First-principles data

Formula & Space group & Functional & Result \\
\hline
TlMgBr$_{3}$ & Pnma, #62 & r²SCAN+rVV10 & nearest neighbours (Mg–Br) 2.59 Å; nearest neighbours (Tl–Br) 3.31 Å \\
BaNi$_{2}$Ge$_{2}$ & Pnma, #62 & r²SCAN & nearest neighbours (Ni–Ge) 2.30 Å; nearest neighbours (Ba–Ge) 3.34 Å \\
TiPdP & Pnma, #62 & r²SCAN & nearest neighbours (Pd–P) 2.36 Å; nearest neighbours (Ti–P) 2.55 Å \\
Tl2ThI2Br4 & C2/m & r²SCAN+rVV10 & nearest neighbours (Th–Br) 2.83 Å; nearest neighbours (Th–I) 3.07 Å; nearest neighbours (Tl–Br) 3.37 Å \\
SrSnTa2O7 & I-4m2 & r²SCAN & nearest neighbours (Ta–O) 1.90 Å; nearest neighbours (Sn–O) 2.34 Å; nearest neighbours (Sr–O) 2.70 Å \\
Sc$_{3}$MgN & Pm-3m, #221 & r²SCAN & nearest neighbours (Sc–N) 2.26 Å; nearest neighbours (Sc–Mg) 3.19 Å \\
Ca$_{2}$MgPt$_{7}$P$_{3}$ & I-4m2, #119 & r²SCAN & nearest neighbours (Pt–P) 2.28 Å; nearest neighbours (Mg–Pt) 2.82 Å; nearest neighbours (Pt–Pt) 2.82 Å; nearest neighbours (Ca–P) 3.03 Å \\
Ba$_{5}$(AsO$_{4}$)$_{3}$Cl (barium chloroarsenate) & P6$_{3}$/m, #176 & r²SCAN & nearest neighbours (As–O) 1.69 Å; nearest neighbours (Ba–O) 2.61 Å; nearest neighbours (Ba–Cl) 3.29 Å \\
C5H5CoN2S2 & P21/c & r²SCAN+rVV10 & nearest neighbours (C–H) 1.08 Å; nearest neighbours (N–S) 1.56 Å; nearest neighbours (Co–N) 1.80 Å \\
Cs3IrH6 & Fm-3m & r²SCAN & nearest neighbours (Ir–H) 1.68 Å; nearest neighbours (Cs–H) 2.87 Å \\
Y$_{2}$AuGe & Amm2, #38 & r²SCAN & nearest neighbours (Au–Ge) 2.82 Å; nearest neighbours (Y–Au) 3.01 Å \\
Y$_{2}$CuAg & Amm2, #38 & r²SCAN & nearest neighbours (Cu–Ag) 2.83 Å; nearest neighbours (Y–Ag) 2.96 Å; nearest neighbours (Y–Cu) 2.97 Å \\
Nb$_{13}$Pd$_{3}$ & Amm2, #38 & r²SCAN & nearest neighbours (Nb–Pd) 2.74 Å; nearest neighbours (Nb–Nb) 2.75 Å \\
Zr$_{6}$Pt$_{7}$Ga$_{16}$ & Fm-3m, #225 & r²SCAN & nearest neighbours (Pt–Ga) 2.55 Å; nearest neighbours (Zr–Ga) 2.77 Å \\
Fr$_{5}$HCl$_{4}$ & Immm, #71 & r²SCAN+rVV10 & nearest neighbours (Fr–H) 3.30 Å; nearest neighbours (Fr–Cl) 3.49 Å \\
V$_{2}$MoCr & R-3m, #166 & r²SCAN & nearest neighbours (V–Cr) 2.57 Å; nearest neighbours (V–Mo) 2.57 Å \\